DFT results

α-nitrogen (Pa-3), +1.5% shear strain between [001] and [110] by rev-vdW-DF2 → energy relative to the unstrained cell 0.054 meV/atom, shear stress 0.004 GPa
Mg4ZnSeTe4 (Cm), +2.25% biaxial strain in the (001) plane, other dimensions held by DFT-PBEsol → energy relative to the unstrained cell 8.281 meV/atom, mean in-plane stress, positive in tension 1.865 GPa
Ag3TaSSe3 (R3m), -2% biaxial strain in the (11-20) plane by DFT-PBEsol → energy relative to the unstrained cell 3.370 meV/atom, mean in-plane stress, positive in tension -0.952 GPa
In6S7 (hexaindium heptasulfide) (P2_1/m), +1.5% biaxial strain in the (001) plane, other dimensions held by MACE-MPA-0 (machine-learned potential) → energy relative to the unstrained cell 3.422 meV/atom, mean in-plane stress, positive in tension 1.460 GPa
PtPd2Cu9 (P4/mmm), -3% uniaxial strain along [100] by EAM (force field) → energy relative to the unstrained cell 1.561 meV/atom, uniaxial stress, positive in tension -1.324 GPa
Eu2MgZnAl6 (C222), +3% biaxial strain in the (100) plane by PET-OMat-S (machine-learned potential) → energy relative to the unstrained cell 13.58 meV/atom, mean in-plane stress, positive in tension 3.214 GPa
CdHg2ZnTe4 (I-4), -0.8% biaxial strain in the (001) plane by DFT-PBEsol → energy relative to the unstrained cell 0.652 meV/atom, mean in-plane stress, positive in tension -0.366 GPa
Mg6TiO8 (Fm-3m), +2% uniaxial strain along [001], other dimensions held by PET-OMAD-S (machine-learned potential) → energy relative to the unstrained cell 2.867 meV/atom, uniaxial stress, positive in tension 4.432 GPa